According to PBEsol on HSE06 geometries, platinum substituting for aluminum in wurtzite AlN in P63mc (net charge +1, S = 1 spin state, roughly trigonal (C_3v)) has a net spin on all the Al atoms of 0.14 electrons, a net spin on all the N atoms of 1.04 electrons and a net spin on all the Pt atoms of 0.83 electrons.
According to PBEsol on HSE06 geometries, the nitrogen-copper pair (N_O–Cu_i) in sapphire (Al2O3) (+3 charge state, S = 3/2, symmetry close to C1) has a net spin on all the Al atoms of 0.05 electrons, a net spin on all the Cu atoms of 0.84 electrons, a net spin on all the N atoms of 0.93 electrons and a net spin on all the O atoms of 1.18 electrons.
According to r2SCAN on HSE06 geometries, Al on Hf's site next to F on O's site in HfZrO4 in Pc (polar orthorhombic phase, Hf and Zr in alternate (001) planes, charge -1, spin 1/2, on the O site with 2 Hf and 1 Zr at a mean 2.11 Å, about C1 symmetry) has a net spin on all the Al atoms of 0.00 electrons, a net spin on all the F atoms of 0.01 electrons, a net spin on all the Hf atoms of 0.13 electrons, a net spin on all the O atoms of 0.29 electrons and a net spin on all the Zr atoms of 0.57 electrons.